Simulation summary

pyrite-type PtSb$_2$ (Pa$\bar{3}$, #205) by revTPSS -> lattice parameter a 6.461 angstrom; vs measured: a = 6.43 Å (300 K)
hcp Dy (P63/mmc) by r2SCANh -> lattice parameter a 3.609 angstrom, unit-cell parameter c 5.790 angstrom; vs measured: a = 3.59, c = 5.65 Å (hcp, 298 K)